Calculated properties

Crystal & Case & Theory & Remark & NQCC C_Q for ¹⁷O [MHz] & Asymmetry parameter η of the electric field gradient tensor \\
\hline
InGaZnO$_4$ in a low-density amorphous state at 5.24 g/cm³ & O atom (bonded to 2 In and 2 Zn; 3.10 Å from the defect) at an O vacancy holding one H (charge +1; as H on metal; the missing O was bonded to 1 In, 1 Ga and 1 Zn; nearest metals In at 2.1 Å, Zn at 2.4 Å, Ga at 3.3 Å, In at 3.5 Å and Zn at 3.7 Å) & r²SCAN & such values missed their lab check; a learned potential made the glass; includes a lasting rearrangement of the glass & -2.33 & 0.56 \\